r2SCAN + T-matrix and Boltzmann transport predicts that W on Si's site in 4H-SiC (space group P63mc) (4H polytype, quasi-cubic (k) Si site, neutral, 2 unpaired electrons, 1e20 defects/cm³, averaged over directions) (remark: this method missed its lab check; leaves out scattering by the defect's spin or reorientation) has a lattice thermal conductivity (LTC) at T = 200 K of 180 W/mK, a lattice thermal conductivity (LTC) at T = 400 K of 110 W/mK and a lattice thermal conductivity (LTC) at T = 600 K of 81.1 W/mK. r2SCAN + T-matrix and Boltzmann transport predicts that Fe on C's site in C (space group Fd-3m) (neutral, 1e20 defects/cm³) (remark: this method missed its lab check) has a lattice thermal conductivity (LTC) at T = 200 K of 1080 W/mK, a lattice thermal conductivity (LTC) at T = 400 K of 534 W/mK and a lattice thermal conductivity (LTC) at T = 600 K of 450 W/mK.